Calculated properties

We ran r2SCAN+rVV10 on the Si3N4(10-10) [P31c]/Gd2O3(110) [Ia-3] interface and found that its W_sep is 2.80 J/m², its minimum distance across the interface d_min is 1.62 Å and its interface dipole barrier is 2.34 eV.
When a-Ta0.6La0.4O2.1/GaN is calculated with dielectric-dependent PBE0 (remark: a learned potential made the glass), the calculated energy gap of the insulator is 5.866 eV.
When the AgAlTe2(110) [I-42d]/Bi2O2S(021) [Pnnm] interface is calculated with r2SCAN+rVV10, the W_sep is 0.51 J/m², the minimum distance across the interface d_min is 1.71 Å and the interface dipole barrier is 1.03 eV.
We ran r2SCAN on Sc substituting for Ti at the TiSi(101)/Si(001) interface (1.69×10¹⁴ cm⁻²) (remark: an idealized interface; this method failed its lab check) and found that its interstitial energy in the silicon interior with respect to the main interface site is 2.93 eV, its E(Ti site, 1st atomic layer of TiSi) − E(main interface site) is 0.00 eV, its energy difference ΔE (Ti site in the 2nd TiSi atomic plane minus main interfacial site) is 0.41 eV, its E(Ti site, TiSi atomic layer 3) − E(main interface site) is 0.06 eV and its energy for Ti-site substitution in the TiSi interior with respect to the main interfacial site is 0.13 eV.
When the Ru(0001) [P63/mmc]/BaTiO3(11-20) [R3m] interface is calculated with r2SCAN+rVV10 (remark: this method failed a lab check: work of separation), the W_sep is 1.32 J/m².
When Pbca HfO2(011) on I-42d CuAlS2(101) is calculated with r2SCAN+rVV10, the W_sep is 1.90 J/m², the minimum distance across the interface d_min is 1.84 Å and the interface dipole barrier is -2.19 eV.
When a-SiO2 with a Nb3Sc metal gate is calculated with r2SCAN (remark: a learned potential made the glass), the effective metal work function is 3.572 eV and the Φm,vac (separated metal slab) is 3.206 eV.
When the Sb(0001) [R-3m]/BN(110) [F-43m] interface is calculated with r2SCAN+rVV10 (remark: this method failed a lab check: work of separation), the W_sep is 0.28 J/m².